## interstitial H near the HfO2/In-terminated InAs(001) interface, 1.8 Å into the InAs from interface 1, the upper cation-terminated (001) face of InAs against HfO2, bonded to 1 O at charge +1, bonded to 1 In at charge -1
DFT-HSE06 results
remark: one site in one model; this method missed its lab check
isotropic In-115 hyperfine coupling of the atom with the most spin (charge state 0): 5980.2 MHz